First-principles data

* bare β-Ga2O3(010), surface Ga atom (bonded to 5 O; 1.7 Å below the adsorbate-free surface's top heavy atom) beside reacted AlMe3 (split into C2H6Al (on Ga and O) and CH3 (on Ga)), coverage 0.73 per nm²: r2SCAN+rVV10 (remark: the surface is metastable, as it has a lower form; other products may be lower) smallest bond length d(Ga–O) 1.83 angstrom, longest Ga–O bond length 2.12 angstrom
* amorphous InGaZnO4 with a surface OH density of 6.9 nm⁻², surface Ga atom (bonded to 4 O, and to N of the adsorbate; 1.0 Å below the adsorbate-free surface's top heavy atom) beside the adsorbed product of the step O-Hf(NMe2)3* + H2O → O-Hf(NMe2)2(OH)* + HNMe2 (earlier: Hf(NMe2)4 binds at O-H and loses NMe2 as HNMe2), adsorbate coverage of 0.86 per nm²: r2SCAN+rVV10 (remark: one small patch, and a learned potential made the glass; the surface is metastable, as it has a lower form; the product may have lower forms) smallest bond length d(Ga–O) 1.86 angstrom, longest Ga–O bond length 2.02 angstrom, surface–adsorbate Ga–N bond length 1.98 angstrom